Computed values

the reaction C2H6* → 2 CH3* on N-terminated ε-TaN(10-11) by harmonic transition-state theory on rev-vdW-DF2 (remark: this method missed its lab check on barriers) → log10 of the forward rate constant in s⁻¹ (200 °C) -5.0, log10 of the forward rate constant in s⁻¹ (300 °C) -1.9, log10 of the forward rate constant in s⁻¹ (400 °C) 0.2, log10 of the backward rate constant in s⁻¹ (300 °C, per site at unit coverages) -10.1, log10 of the reaction probability per collision from the gas (300 °C) -12.5